Computed values

extra In atom at an interstitial site near the amorphous Al$_2$O$_3$/amorphous InGaZn$_4$O$_7$ interface, 1.6 Å into the amorphous InGaZn4O7 from interface 2, bonded to 5 O at charge +3, bonded to 4 O + 1 Zn at charge +1, Fermi level at the VBM of amorphous InGaZn4O7, against tetragonal In
functional: HISS
remark: one site in one model; includes a wider rearrangement of the stack; the defect moves or rebonds away from this site; not converged with the cell's size; a hybrid's energy for a metal is a doubtful reference; not checked against measurements
defect formation energy in charge state +2: -4.73 eV
defect formation energy in charge state +1: -1.93 eV

α-cristobalite SiO$_2$(101) surface with 4.9 single silanol groups per nm², band of the O-H stretch of OH bonded to Si (one mode per cell) at the reacting site before the step O-SiMe3* + Al2Me6 → O-Al2Me5* + SiMe4 (earlier: SiMe3(NMe2) binds at O-H and loses NMe2 as HNMe2), slab model with a cell area of 1.6 nm²
functional: r2SCAN+rVV10
remark: not checked against measurements
out-of-plane IR intensity per cell: 4.2 km/mol

near-interfacial V_O defect with one N atom added, a-Al$_2$O$_3$ on a-InGa$_3$Zn$_2$O$_8$, z = 5.2 Å into amorphous Al$_2$O$_3$, with z = 0 at interface 1
functional: DFT-HSE06
remark: one site in one model; includes a wider rearrangement of the stack; this method missed its lab check
(+3/+1) charge transition level above the a-InGa$_3$Zn$_2$O$_8$ VBM: 1.77 eV
(+2/0) charge transition level above the a-InGa$_3$Zn$_2$O$_8$ VBM: 1.73 eV

abstraction TS for Ti(CH$_3$)Cl$_3$(g) + NH$_2$(g) → Ti(CH$_2$)Cl$_3$(g) + NH$_3$(g), S = 1/2 pathway
functional: ωB97X-D3(BJ)
length of the breaking C–H bond: 1.29 Å
C-H Mayer bond order (breaking bond): 0.49
interatomic distance R(N-H) of the incipient bond: 1.30 Å
Mayer bond order (MBO) of the N–H bond being formed: 0.50

aqueous [Hg(HSO4)(H2O)5]⁺, octahedral, singlet, ligand bound by 1 sulfuryl O, protonated at sulfuryl O; ligand, in any protonation state: sulfate
functional: ωB97M-V/SMD//B3LYP-D4 with 12 explicit outer waters
total outer-water charge (IAO): 0.40 e

clean (0001) surface of ruthenium, band of the antisymmetric deformation of CH3 bonded to N (the lower in wavenumber of 2 such; 2 modes per cell) at the reacting site before the step NMe2* → NMe* + CH3* (earlier: NMe2 is adsorbed alone), slab model with a cell area of 1.0 nm²
functional: r2SCAN+rVV10
remark: not checked against measurements
out-of-plane IR intensity per cell: 0.0 km/mol

the aqueous cleavage of the Si-H bond of Si(SiH3)F2-H (a cluster model of silicon) by F⁻ with NH4⁺, 3 further explicit waters, etchant at 1 mol/L, its parts already together, associative path
functional: PBE0-D3(BJ)/SMD//B3LYP-D4
remark: this method missed its lab check; the change with temperature is unreliable
log₁₀(k$_{TST}$/s⁻¹) per bond (80 °C, [preassociated etchant] = 1 M): 0.4

InGaZnO4 (P2/m), W on In's site next to a vacancy of In, Ga and Zn ordered in rows, charge -1, spin 1/2, on the In site with 6 O at a mean 2.19 Å and the In site with 6 O at a mean 2.19 Å, about C1 symmetry, nucleus: Ga with 5 O at 1.87 to 2.17 Å, 3.57 Å from the atom with the most spin
functional: DFT-HSE06
remark: sensitive to the k-mesh; the isotropic part lacks core polarization
⁶⁹Ga principal hyperfine coupling constant (smallest in magnitude): 57.5 MHz
⁶⁹Ga principal hyperfine coupling constant (second largest in magnitude): 57.7 MHz
gallium-69 hyperfine parameter along the principal axis of strongest coupling: 65.4 MHz